DFT results

the metathesis reaction ZrF₄ + AlI₃ → ZrF₃I + AlFI₂ in the gas phase was studied in collision-limit rate theory on ωB97M-V//ωB97X-D3(BJ) (remark: not checked against measurements; no saddle was found, and the real rate may be far lower; the pair may be trapped as a complex), where its log₁₀ of the upper-bound fraction of reactive collisions at 100 °C (infinite-pressure limit) equals -0.2, its log₁₀ of the upper-bound fraction of reactive collisions at 200 °C (infinite-pressure limit) equals -0.1, its log₁₀ of the upper-bound fraction of reactive collisions at 300 °C (infinite-pressure limit) equals -0.1 and its log₁₀ of the upper-bound fraction of reactive collisions at 400 °C (infinite-pressure limit) equals -0.1.
Within scalar-relativistic MP2, an isolated neutral Co–Ag atom pair (lowest-energy spin-unrestricted solution found) (remark: unlike r2SCAN's) is found to have a difference between the numbers of majority- and minority-spin electrons at 1 Å of 2 and a difference between the numbers of majority- and minority-spin electrons at 1.4 Å of 0.00.
Within LAK on r²SCAN geometries, an O atom (bonded to 1 In, 1 Ga and 2 Zn; 3.13 Å from the defect) at interstitial H (charge -1; as a hydroxyl; nearest metals Zn at 2.5 Å, Zn at 2.6 Å, Zn at 2.7 Å, Ga at 2.8 Å and Ga at 2.8 Å) in amorphous In-Ga-Zn oxide (In:Ga:Zn = 1:3:6) (remark: such values missed their lab check; a learned potential made the glass; metals trap two of the electrons, and in HSE06 such forms are almost never as stable as charge +1) is found to have a ¹⁷O quadrupole coupling constant (C_Q) of 3.15 MHz.
Within r²SCAN+rVV10, the reaction O-H* + HfI4 → O-HfI3* + HI at a full inhibitor layer of acetylacetone (enol) (bound by Hacac + OH* → C5H7O2* + H2O; 3.3 per nm²) on amorphous HfO2 with 6.7 OH per nm² (1.19 nm² cell) (remark: a surface atom is drawn up, over an unknown barrier; an unconfirmed saddle; one patch of a glass that a learned potential made) is found to have a H–I distance between the reacting atoms in the transition state of 1.76 Å, a Hf–O distance between the reacting atoms in the transition state of 1.98 Å, an O–H distance between the reacting atoms in the transition state of 1.49 Å and a Hf–I distance between the reacting atoms in the transition state of 3.99 Å.
The band of the N-H stretch of hydrogen-bonded NH bonded to two Si (mixed with the antisymmetric C-H stretch of CH2 bonded to C and Si; the lower in wavenumber of 2 such; 2 modes per cell) at the reacting site after the step N-H* + Si(nPr)Cl3 → N-Si(nPr)Cl2* + HCl on (0001)-oriented β-Si₃N₄ with 6.0 NH₂ and 6.0 NH surface species per nm² (in-plane cell area of 1.5 nm²) was studied in rev-vdW-DF2 (remark: such values missed their lab check in r2SCAN+rVV10; the product may have lower forms), where its intensity-weighted average harmonic wavenumber equals 2935 cm^-1.
Within CCSD(T)//ωB97X-D3(BJ), the gas-phase electron-impact dissociative ionization e + GeCl₃Br → GeCl₃⁺ + Br + 2e (remark: not checked against measurements) is found to have a 0 K thermochemical limit for the reaction of 11.66 eV.
Within PBE0-D3(BJ)//ωB97X-D3(BJ), the gas-phase dissociative electron attachment e⁻ + Ir(NH2)2 → Ir(NH2) + NH2⁻ (remark: not checked against measurements) is found to have a 0 K thermochemical limit for the reaction of 3.10 eV.
HfV₂H₄ in I4₁/a (structure optimized with r2SCAN) was studied in LAK + Boltzmann transport with a constant relaxation time (remark: the same calculation in r2SCAN missed its lab check on Hall coefficients for a constant mean free path), where its low-field ordinary Hall constant at 295 K for a field applied along the a direction (positive if hole-like) equals -0.203 ×10⁻¹⁰ m³/C, its low-field ordinary Hall coeff. (295 K, B ∥ c, n-type negative) equals -1.10 ×10⁻¹⁰ m³/C and its orientation-averaged normal Hall coefficient at 295 K (low field, negative for n-type conduction) equals -0.502 ×10⁻¹⁰ m³/C.
Within HSE06 on r²SCAN geometries, an O atom (bonded to 3 Ga; 3.33 Å from the defect) at an O vacancy (charge +2; the missing O was bonded to 3 Ga; nearest metals Ga at 2.4 Å, Ga at 2.5 Å, Ga at 2.6 Å, Ga at 3.5 Å and Ga at 3.5 Å) in am-Ga₂O₃ (remark: such values missed their lab check; a learned potential made the glass; includes a lasting rearrangement of the glass) is found to have a ¹⁷O quadrupole coupling constant (C_Q) of 5.80 MHz.
Sc5Si3 in P63/mcm (r2SCAN structure) was studied in HSE06, where its specific Sharvin conductance, (0001) plane equals 0.239 ×10¹⁵ S/m², its specific Sharvin conductance, (10-10) plane equals 0.210 ×10¹⁵ S/m², its specific Sharvin conductance, (11-20) plane equals 0.207 ×10¹⁵ S/m² and its specific Sharvin conductance, (10-11) plane equals 0.237 ×10¹⁵ S/m².
Within LAK + Boltzmann transport with a constant mean free path, C14 Laves phase Na2Ba in P63/mmc (r2SCAN structure) (remark: the same calculation in r2SCAN missed its lab check; a lower, magnetic state may exist) is found to have an apparent carrier conc. n_Hall at 295 K (from magnitude of avg. R_H) of 0.707 ×10²² cm⁻³ and a carrier Hall mobility normalised to a mean free path of 1 nm at 295 K of 2.34 cm² V⁻¹ s⁻¹.
Within ωB97M-V/SMD//B3LYP-D4, the aqueous oxidation of the Si-Si bond of SiF-Si at a corner of a ten-atom cage cut from silicon and capped with H, as on a (111) face (a cluster model of silicon) by H2O2 (1 M etchant, +3 explicit H2O, multi-step oxidation) (remark: this method missed its lab check) is found to have an E_el(reactant complex) − E_el(separated reactants) of -23.2 kJ/mol, an electronic energy ΔE of transition state 1 (hydrogen transfer and Si–O bond formation) referenced to the free reactants of 17.1 kJ/mol, an adduct-intermediate electronic energy measured from the reactants at infinite separation of 16.2 kJ/mol, an electronic energy of the second transition state relative to the separated reactants (Si-O forms, Si-Si breaks, O-O breaks and 2 H transfers) of 32.3 kJ/mol and an E_el(product complex) − E_el(separated reactants) of -532.4 kJ/mol.